Calculated properties

ordered Ge<sub>0.5</sub>Si<sub>1.5</sub>C<sub>3</sub> (space group Cm, monoclinic), at 10 GPa by PET-OMat-S (machine-learned potential) → minimum optical phonon frequency ω<sub>min</sub> at the Γ point (imaginary modes negative) 150.2 cm^-1